DFT results

According to GFN1-xTB (tight binding), RuCoNi2Si8 (R3m) (+2.25% shear strain between [1-100] and [0001]) has an energy difference ΔE with respect to the unstrained lattice of 0.029 meV/atom and a stress in shear of 0.442 GPa.
At the MACE-MPA-0 (machine-learned potential) level, monoclinic Mo5Ag (No. 10) (+2% uniaxial deformation along [001]) shows an energy difference ΔE with respect to the unstrained lattice of 3.613 meV/atom and a tension-positive uniaxial stress of 3.594 GPa.